According to PET-OMAD-S (machine-learned potential), rhombohedral TiSiC2 (space group R3m) (ε_[0001] = +1.2%, uniaxial) has a volume of 11.7 Å³ per atom.